Calculated properties

With r2SCAN ΔSCF on r2SCAN+rVV10 geometries, we obtain for a Si atom (bonded to 2 H and 2 N, and to O of the surface) of intact adsorbed SiH2(NHtBu)2 on bare m-ZrO$_2$($\bar{1}$11) surface (adsorbate coverage of 0.75 per nm²) (remark: its lab check passed, but had no case like this) a Si 2p3/2 binding energy (referenced to the vacuum level of the adsorbate-free surface, calibrated to one measured line) of 106.55 eV.
Calculations on a Ga atom (bonded to 4 O; 3.38 Å from the defect) at interstitial H (charge -1; as a hydroxyl; nearest metals Ga at 2.4 Å, In at 2.7 Å, Ga at 3.0 Å, Ga at 3.3 Å and Ga at 3.4 Å) in a-InGaZnO (In:Ga:Zn = 1:4:1) with r²SCAN (remark: such values missed their lab check; a learned potential made the glass; metals trap two of the electrons, and in HSE06 such forms are almost never as stable as charge +1; includes a lasting rearrangement of the glass) yield a ⁷¹Ga quadrupolar coupling constant C_Q of 31.4 MHz and an asymmetry η$_Q$ of the quadrupole coupling tensor of 0.45.
Calculations on helium in an interstitial position (He$_{i}$) in Pd in Fm$\bar{3}$m, cubic (preferred site, He(g) reference state) with RPBE on rescaled r2SCAN geometries (remark: not checked against measurements; run without spin, though r2SCAN would give the crystal moments) yield a solution energy without ZPE correction of 3.71 eV and a zero-point-corrected dissolution energy (zero-point term from r²SCAN) of 3.79 eV.
With RPBE on rescaled r2SCAN geometries, we obtain for Br trapped at a vacancy of Al in RuAl in Pm$\bar{3}$m, cubic (Br coordination: 8 Ru + 6 Al, vacancy E$_f$ included, Br ref.: HBr with H$_2$ evolved, Al ref.: pure element) (remark: not checked against measurements) a solution energy without ZPE correction of 4.97 eV and a zero-point-corrected dissolution energy (zero-point term from r²SCAN) of 4.97 eV.
Calculations on the ligand transfer F* + BBr3 → Br* + BFBr2, which hands Br to a top Hf atom (originally bonded to 6 F) on HfF$_4$ in amorphous form (simulation cell with a 1.39 nm² cross-section parallel to the surface) with transition-state theory on rev-vdW-DF2//r2SCAN+rVV10 (remark: r2SCAN+rVV10 missed its lab check on barriers; one site of one small amorphous model) yield a log10 of the reaction rate per free site (s⁻¹) from the gas at 1 Torr and 150 °C of 1.9, a log10 of the reaction rate per free site (s⁻¹) from the gas at 1 Torr and 250 °C of 1.6 and a log10 of the reaction rate per free site (s⁻¹) from the gas at 1 Torr and 350 °C of 1.4.
With HSE, we obtain for migration of the cobalt interstitial in cubic CaF$_2$ (path: the lowest for long-range travel, charge +1) (remark: the supercell may bias an open shell's anisotropy; not checked against measurements) a lowest slope of migration energy vs. tensile biaxial strain in the (001) plane among hop orientations of -129 meV/%, a maximum ∂E$_m$/∂ε$_{biax}$ over orientations, (001) plane, tensile strain positive of -95 meV/%, a (∂E$_m$/∂ε)_min over orientations, uniaxial stress along [110], tension positive of -117 meV/% and an upper limit over orientations of the slope of hopping barrier versus tensile strain, uniaxial loading along [110] of 68 meV/%.
Calculations on a lanthanum atom occupying a zirconium lattice site adjacent to a scandium atom occupying a hafnium lattice site (LaZr–ScHf) in HfZrO$_4$ in Pc, monoclinic (polar orthorhombic phase, Hf and Zr in alternate (001) planes, charge -1, spin 1/2, about C1 symmetry, nucleus: Hf with 7 O at 2.03 to 2.26 Å, 3.98 Å from the atom with the most spin) with DD-PBE0 on HSE06 geometries (remark: this charge is never the stable one; the isotropic part lacks core polarization) yield a Hf-177 isotropic HFCC of 14.3 MHz and a ¹⁷⁷Hf dipolar HFC A$_{dip}$ (A∥ = A$_{iso}$ + 2A_dip) of 4.29 MHz.
With GGA-PBEsol, we obtain for the band of the rock of GeH3 bonded to Ge (4 modes per cell) at the reacting site after the step Ge2H6(g) → GeH3* + GeH3* (at the two atoms of one dimer (bare Ge and bare Ge)) on otherwise H-passivated Ge(001)-(2×1) surface (cell covering 2.6 square nanometres) (remark: not checked against measurements; the product may have lower forms) an IR intensity per cell with the field normal to the surface of 0.4 km/mol.
Calculations on gaseous P(NH2)(NHtBu)2 (name: aminobis(tert-butylamino)phosphine) with binary-encounter-Bethe (BEB) theory on G0W0 levels//ωB97X-D3(BJ) (remark: not checked against measurements) yield an electron impact energy at maximum σ$_{ion}$ of 72 eV.
Calculations on an O atom (bonded to 1 In and 2 Ga; 3.31 Å from the defect) at an O vacancy with one H 2.8 Å away (charge -1; as H on metal; the missing O was bonded to 3 Ga; the metals nearest to the vacant site are Ga at 1.5 Å, Ga at 1.7 Å, Ga at 2.2 Å, Ga at 3.2 Å and Ga at 3.3 Å) in amorphous indium gallium oxide with an atomic In:Ga ratio of 1:5 with HSE06 on r2SCAN geometries (remark: such values missed their lab check; a learned potential made the glass; metals trap two of the electrons, and in HSE06 such forms are almost never as stable as charge +1) yield a ¹⁷O quadrupolar coupling constant C_Q of 6.84 MHz.
With harmonic transition-state theory on RPBE//rev-vdW-DF2, we obtain for the reaction SiH2I2* → SiH2I* + I* on Si-terminated Mo3Si(110) precovered with 8.9 Si per nm² (1.35 nm² cell) (remark: DFT didn't follow the whole path; the reactant is unbound in this method, so this means little) a log10 of the forward rate coefficient in s⁻¹ at 200 °C of 5.5, a log10 of the forward rate coefficient in s⁻¹ at 300 °C of 6.6 and a log10 of the forward rate coefficient in s⁻¹ at 400 °C of 7.3.
Calculations on an arsenic atom occupying a silicon lattice site adjacent to a gallium atom occupying a silicon lattice site (AsSi–GaSi) in alpha-quartz SiO$_2$ in P3$_2$21, trigonal (charge -1, spin 1/2, about C1 symmetry, nucleus: Si with 4 O at 1.60 to 1.63 Å, 2.96 Å from the atom with the most spin) with DD-PBE0 on HSE06 geometries (remark: this charge is never the stable one; the isotropic part lacks core polarization) yield an isotropic HFCC of ²⁹Si of 14.7 MHz and an axial spin-dipolar term b of the ²⁹Si A-tensor (A∥ = a$_{iso}$ + 2b) of -0.54 MHz.
With harmonic transition-state theory on optB88-vdW//rev-vdW-DF2, we obtain for the reaction HCHO* → HCO* + H* on Ru(0001) precovered with 2.9 tmm per nm² (1.02 nm² cell, tmm: trimethylenemethane) (remark: the same calculation in rev-vdW-DF2 missed its lab check on clean surfaces' barriers; an adsorbed state may be short-lived) a log10 of the reverse rate constant in s⁻¹ at 300 °C, per site at unit coverages of 9.3.
Calculations on an ordered monolayer of the phosphonic acid C10H6F17O3P (R-PO(OH)2 → RPO3H* + H*, R = 1H,1H,2H,2H-perfluorodecyl, H* on a surface anion) on bare MgO(100) (2.84 molecules per nm², 1 per cell) with r2SCAN+rVV10 on rev-vdW-DF2 geometries (remark: not checked against measurements) yield a SAM formation energy per molecule vs the unfunctionalized surface and gas-phase precursor (negative if exothermic) of -2.96 eV.
Calculations on CoSi in P2$_1$3, cubic (B20 structure, shear on the (001) plane in the [100] direction, all other stress components relaxed to zero) with RPBE (remark: the same calculation in r2SCAN missed its lab check) yield an ideal shear strength τ$_{max}$ (first peak of true stress vs. strain) of 16.0 GPa.
Calculations on monoclinic P21/c Hf$_{0.5}$Zr$_{0.5}$O$_2$ co-doped with Y (6.25%) and Ta (6.25%) on the cation sublattice (polar-phase (001) in-plane lattice, ε$_∥$ = 0%, this phase in its lowest-energy epitaxial orientation, single quasirandom Hf$_{14}$Zr$_{14}$Y$_2$Ta$_2$O$_{64}$ supercell) with DFT-LDA (remark: not checked against measurements) yield a relative energy with respect to the ferroelectric Pca2_1 film of -33.3 meV per formula unit.
With rev-vdW-DF2, we obtain for the TS for H hopping inward at the stepped Rh(211) face (1.4 H atoms per nm², between the lowest-energy site up to 2.15 Å below the surface and the lowest-energy site 2.15–4.3 Å below it) a maximum host-atom displacement of 0.17 Å and an E$_{strain}$(host) of 0.34 eV.
With HSE, we obtain for a hafnium atom occupying a lanthanum lattice site (HfLa) in cubic La$_2$O$_3$ in Ia$\bar{3}$, cubic (Wyckoff 8a site, 6-fold coordinated by O, mean neighbour distance 2.45 Å) (remark: spin-orbit coupling matters here, and is left out; a less sure level; may be too shallow; less sure for a partly filled d or f shell; r2SCAN misplaces the host's 4f levels; the host's gap may be too narrow; this method missed its lab check) a donor level (+1/0) above E$_v$ of 4.43 eV and a donor level (+1/0) below E$_c$ of 0.51 eV.
With PBE0-D3(BJ)//ωB97X-D3(BJ), we obtain for the gas-phase dissociation Zr(SiH3)(NMe2)3 → Zr(SiH3)(NMe2)2 + NMe2 (remark: not checked against measurements) a BDE at 0 K of 3.88 eV.
With harmonic transition-state theory on r2SCAN+rVV10//rev-vdW-DF2, we obtain for the reaction C2H2* → 2 CH* on Ru/Si-terminated CsCl-type RuSi(110) precovered with 14.4 Si per nm² (0.97 nm² of surface per periodic cell) (remark: the same calculation in rev-vdW-DF2 missed its lab check on clean surfaces' barriers; the barrier may be too high, as the path starts above the reactants' lowest state; the surface itself rearranges) a log₁₀ of the surface reaction probability per collision from the gas phase at 300 °C of 0.0.
Calculations on diffusion of the interstitial N in bulk Al3Sc with RPBE+D4 (remark: the same calculation in r2SCAN missed its lab check) yield a barrier to migration of 1.06 eV.
Calculations on an O atom (of a hydroxyl; neighbours Zn at 2.04 Å (which has 4 O), Zn at 2.14 Å (5 O), In at 2.21 Å (6 O); H at 1.015 Å; 1.01 Å from the defect) at interstitial H (charge -1; as a hydroxyl; nearest metals Zn at 2.3 Å, Zn at 2.5 Å, Zn at 2.7 Å, In at 2.7 Å and In at 2.7 Å) in amorphous In-Zn oxide (In:Zn = 1:3) with LAK on r2SCAN geometries (remark: such values missed their lab check; a learned potential made the glass; it may ionize in a larger cell; metals trap two of the electrons, and in HSE06 such forms are almost never as stable as charge +1) yield a ¹⁷O quadrupolar coupling constant C_Q of -3.19 MHz and an asymmetry η$_Q$ of the quadrupole coupling tensor of 0.39.
With rev-vdW-DF2, we obtain for the band of the antisymmetric Si-F stretch of F bonded to Si (the higher in wavenumber of 2 such; one mode per cell) at the reacting site before the step F* + SiF3* → SiF4 (earlier: SiF4 dissociates at its bond to F) on bare Ir(111) (1.0 nm² cell) (remark: such values missed their lab check in r2SCAN+rVV10) an ω$_{harm}$ of 896 cm^-1.
With HSE06 ΔSCF on r2SCAN geometries, we obtain for a lithium atom occupying a zinc lattice site adjacent to a zinc-site vacancy (LiZn–VZn) in ZnSe (charge -1, atom: Zn with 3 Se at 2.37 to 2.40 Å, 4.4 Å from the defect) (remark: such values missed their lab check, which had only other elements) a Zn 2p core-electron binding energy shift (ΔCEBE) relative to the pristine lattice of 0.41 eV.
Calculations on a Ga atom (bonded to 1 O at 1.91 Å and 3 N at 1.92 to 1.96 Å; bonded to the added O; 1.6 Å into the GaN from the interface at the N face (000-1) of GaN) at an N dangling bond (backed by three Ga) with O in place of the N (charge 0; 1.2 Å into the GaN from the interface at the N face (000-1) of GaN) in a stack of Al$_2$SiO$_5$ on (0001)-oriented GaN with PBEsol ΔSCF on HSE06 geometries (remark: atoms' shifts narrowly missed their lab check; one small model of the interface) yield a ΔE$_B$(Ga 2p) relative to the same atom in the defect-free system of 0.17 eV, an initial-state component of the Ga 2p CLS vs. the same atom in the defect-free cell of 0.07 eV and a core-hole screening contribution to the Ga 2p shift with respect to the same atom in the absence of the defect of 0.10 eV.
Calculations on Tl-doped Si$_3$Ge (P-4m2, 1.5×10²¹ cm⁻³, 12.5% of Ge sites substituted) (chemically ordered alloy, periodic neutral impurities, r2SCAN lattice of the undoped host, spin-orbit coupling neglected) with HSE06 on r2SCAN geometries (remark: not checked against measurements) yield a Γ→Z conduction valley energy at fraction 0.33 relative to the conduction band edge (undoped host) of 0.180 eV and a change upon doping in the energy offset from the CBM of the conduction valley at fractional position 0.33 on the path from Γ to Z of 0.045 eV.
Calculations on gaseous RuS2 (name: ruthenium disulfide) with binary-encounter-Bethe (BEB) theory on G0W0 levels//ωB97X-D3(BJ) (remark: not checked against measurements; a ground state's spin is unsure) yield a maximum total electron-impact ionization cross section of 13.8 Å² and an electron impact energy at maximum σ$_{ion}$ of 64 eV.
Calculations on a near-interface Ga dangling bond backed by three N, Al$_2$O$_3$ on Al$_{0.25}$Ga$_{0.75}$N(0001) (0.9 Å into the Al0.25Ga0.75N from interface 1, the Ga face, (0001), of Al0.25Ga0.75N against Al2O3, total charge 0, reaction: among the atoms of Ga-F + H2O, a step that breaks Ga-F, O-Al, Al-F and O-H and forms O-H, Al-O and Al-F) with r2SCAN+rVV10 (remark: one path at one site in one model; a more direct path may be much lower; not checked against measurements) yield a ΔE$_{TS}$ relative to a lone neutral passivated DB and H$_2$O gas of 0.98 eV.
Calculations on vacancy-mediated niobium diffusion in Ni$_3$Si in Pm$\bar{3}$m, cubic (substituting for Ni, as a complex with a vacant Ni site) with RPBE on r2SCAN geometries (remark: the same calculation in r2SCAN missed its lab check; an upper bound) yield an extrinsic diffusion activation energy (fixed vacancy concentration) of 0.54 eV.
With r²SCAN, we obtain for substitutional C on the Si site near the interface of SiO$_2$ on the polar faces of 4H-SiC, model 3 (interface 1: SiO$_2$ on the (0001) Si-polar face of 4H-SiC, site 3.2 Å into the 4H-SiC, 4 C neighbours) (remark: one site in one model; one charge is only metastable; the same calculation in HSE06 missed its lab check) a trap energy E$_T$ − E$_V$ for the +1/0 transition, with E$_V$ of 4H-SiC of -0.18 eV.
With r2SCAN on r2SCAN+rVV10 geometries, we obtain for an O atom (bonded to C, and to Cu of the surface) of intact adsorbed acetic acid on bare Cu2O(111) (coverage 0.81 per nm²) (remark: another termination may be more stable; the surface is metastable, as it has a lower form; includes a rearrangement of the slab) a ground-state Bader charge of O of -1.22 e, a Bader charge of O with the core hole (hole charge included) of -0.72 e and an increase in the adsorbate's Bader electron population with the core hole (an overestimate of the charge transfer) of 0.22.
Calculations on gold in an interstitial position (Au$_{i}$) in In$_4$AsP$_3$ in P$\bar{4}$3m, cubic (alloy with ordered site occupancies) with HSE yield an Au–P nearest-neighbour bond length for charge +1 of 2.47 Å.